DFT results

gas-phase dissociation VH(vinyl)3⁺ (rearranged) → V(vinyl)3 + H⁺
functional: ωB97M-V//ωB97X-D3(BJ)
remark: not checked against measurements; unsure, as CCSD(T) disagrees
dissociation energy at 0 K: 11.20 eV

amorphous indium gallium oxide with an atomic In:Ga ratio of 3:1, O atom (bonded to 4 In; 2.66 Å from the defect) at interstitial H (charge -1; as H on metal; nearest metals In at 1.9 Å, In at 1.9 Å, In at 2.4 Å, In at 3.1 Å and In at 3.2 Å)
functional: r²SCAN
remark: such values missed their lab check; a learned potential made the glass; usually not the lowest form at this charge; the sign means little, as η is near 1
NQCC C_Q for ¹⁷O: -1.72 MHz
η$_Q$: 0.94

a Si vacancy near the interface of Al2O3 on Si(001), 8.6 Å into the Si from interface 2, the lower (001) face of Si against Al2O3, at a site bonded to 4 Si, Fermi level at the VBM of Si, against Si
functional: r²SCAN
remark: one site in one model; a nearby site is lower; a lower state of another sort isn't counted; not converged with the cell's size; not checked against measurements
defect formation energy E$_f$ for q = -2: 5.36 eV

4H-silicon carbide, Al$_{C}$, 4H, Al_C(h), off-center and interstitial-plus-vacancy-like, charge +4, 1 unpaired electron, [Al_C] = 1e20 cm⁻³, free-carrier scattering not included, 300 K, RTA
functional: PBEsol (partly with r²SCAN force constants) + T-matrix and Boltzmann transport
remark: the same calculation in r2SCAN missed its lab check on dopants that give free carriers; the defect's scattering is probably a little low; leaves out scattering by the defect's spin or reorientation; rough, as its electronic state depends on the k-points; sensitive to a small gap between the defect's levels
cut-off frequency below which phonon modes account for 50% of the lattice heat conduction: 2.0 THz
phonon MFP Λ at κ$_{cum}$/κ$_L$ = 50%: 1300 nm

WO2Cl2 + SiH(CH3)3 → WH(O)2Cl + SiCl(CH3)3 (gas-phase ligand exchange)
functional: ωB97X-D3(BJ)
d(W–H) of the new bond in the first product: 1.72 Å
Mayer bond order between the newly bonded W and H atoms in the first product: 0.97
charge on W in the first product from Hirshfeld population analysis: 0.77 e
new Si–Cl bond length in the second product: 2.08 Å
Mayer bond index for the Si-Cl bond formed in the second product: 1.09
Hirshfeld charge on Si in the second product: 0.39 e

amorphous In-Ga-Zn oxide (In:Ga:Zn = 2:1:2), O atom (bonded to 2 In and 2 Zn; to 2 In, 1 Ga and 1 Zn without the defect; 3.93 Å from the defect) at an O vacancy with one H 2.1 Å away (charge -1; as H on metal; the missing O was bonded to 3 In and 1 Zn; the metals nearest to the vacant site are Zn at 1.7 Å, In at 1.7 Å, In at 2.1 Å, In at 2.6 Å and Zn at 3.6 Å)
functional: LAK on r²SCAN geometries
remark: such values missed their lab check; a learned potential made the glass; it may ionize in a larger cell; metals trap two of the electrons, and in HSE06 such forms are almost never as stable as charge +1
NQCC C_Q for ¹⁷O: 2.54 MHz

amorphous In-Zn oxide (In:Zn = 1:2), In atom (bonded to 6 O at 2.07 to 2.47 Å), defect-free, quenched sample 3
functional: r²SCAN
remark: such values missed their lab check, which had only other elements; a learned potential made the glass
¹¹⁵In C_Q: 345 MHz
η$_Q$: 0.54

wurtzite AlN (space group P63mc), Ga on Al's site next to Hf on Al's site, charge +1
functional: r²SCAN
Bader charge of one N atom 1.2 Å from the defect center: -2.02 e
Bader charge of one N atom 2.1 Å from the defect center: -2.19 e
average Bader charge of 2 N atoms 2.5 Å from the defect center: -2.21 e
average Bader charge of 2 N atoms 3.1 Å from the defect center: -2.19 e
Bader charge of one N atom 3.4 Å from the defect center: -2.20 e
average Bader charge of 2 Al atoms 3.9 Å from the defect center: 2.42 e

amorphous In-Ga oxide (In:Ga = 1:2), O atom (bonded to 2 In and 1 Ga at 1.84 to 2.18 Å), defect-free, quenched sample 8
functional: HSE06 on r²SCAN geometries
remark: such values missed their lab check; a learned potential made the glass
NQCC C_Q for ¹⁷O: 6.07 MHz

gallium nitride (GaN), (N$_{i}$–Sn$_{Ga}$) defect complex, charge 0, C1 but nearly Cs symmetry, local vibrational mode: the 4th highest of 4, in a phonon gap
functional: r²SCAN
remark: its lab check passed, but had no case like this
harmonic vibrational frequency: 375 cm^-1
ν̃_harm (¹⁴N → ¹⁵N at the defect's N): 370 cm^-1
harmonic vibrational wavenumber after ¹⁴N → ¹⁵N isotopic substitution of one N atom 1.57 Å from the defect's N: 371 cm^-1

additional Cl atom in a-Ta$_{50}$N$_{32}$O$_{18}$, single structural model, most stable position, neighboring tantalum atoms at 2.47, 2.55, 2.75 and 2.77 Å, no zero-point correction
functional: RPBE on rescaled r²SCAN geometries
remark: not checked against measurements; a cell of the glass isn't fully settled; a most stable site has a host atom moved to another place, and a lower one may have been missed; a learned potential made the glass
lowest site solution energy per atom referenced to gaseous Cl$_2$: -0.73 eV

BAs (F-43m) with 6.25% of the As atoms replaced by Si (2.3×10²¹ cm⁻³), neutral dopants in a periodic supercell, undoped r2SCAN lattice parameters, without SOC
functional: LAK on r²SCAN geometries
remark: not checked against measurements; the Fermi level is uncertain
penetration of the Fermi level into the valence band: 0.551 eV
distance of the Fermi level below the bottom of the conduction band: 2.189 eV

a-SiO$_2$ (4.1 OH/nm²), reaction O-H* + O-Pd(acac)* → (O)2Pd* + Hacac (later ligand exchange; following O-H* + Pd(acac)2 → O-Pd(acac)* + Hacac; the grafted Pd is bonded to one O and one OH of the surface), 1.45 nm² supercell
functional: RPBE//r²SCAN+rVV10
remark: not checked against measurements; may be largely strain; one patch of a glass that a learned potential made; the initial surface has a lower form
energy of the separated products relative to the initial state: 2.20 eV
reaction energy to the adsorbed products, before desorption: 1.02 eV

β-silicon nitride, (H$_{i}$–Ti$_{Si}$) defect complex, μ$_{tot}$(q = -1) = 0 μB, μ$_{tot}$(q = -2) = 1 μB
functional: DD-r²SCAN
remark: such values missed their lab check
emission bandwidth at 0 K for electron capture by a center of charge -1: 0.60 eV
PL FWHM (0 K, hole capture, initial charge -2): 0.59 eV

amorphous Ga-Zn oxide (Ga:Zn = 5:1), Ga atom (with a share of the trapped electrons; neighbours O at 1.86, 1.86 and 1.91 Å; nearest metal Ga at 2.40 Å; 1.43 Å from the defect) at an O vacancy (charge 0; the missing O was bonded to 3 Ga; nearest metals Ga at 1.4 Å, Ga at 1.6 Å, Ga at 2.6 Å, Ga at 3.3 Å and Ga at 3.3 Å)
functional: r²SCAN
remark: such values missed their lab check; a learned potential made the glass; includes a lasting rearrangement of the glass
⁷¹Ga QCC (C_Q): -25.3 MHz
η$_Q$: 0.75

monoclinic IGZO (InGaZnO$_4$) (space group No. 10), (O$_{i}$–Al$_{Ga}$) defect complex, cation-ordered structure, total magnetic moment 1 μB for q = +1 and 0 μB for q = 0
functional: r²SCAN
remark: one charge would lose its carrier to a band; such values missed their lab check
effective mode energy in charge state +1, one-dimensional +1/0 configuration coordinate: 22 meV
reorganisation energy λ for q = 0, starting at the q = +1 equilibrium geometry: 1.11 eV
Huang–Rhys S of the final charge state 0 after a vertical transition at the geometry of charge state +1: 29
effective mode energy in charge state 0, one-dimensional +1/0 configuration coordinate: 33 meV
emission bandwidth at 0 K for electron capture by a center of charge +1: 0.58 eV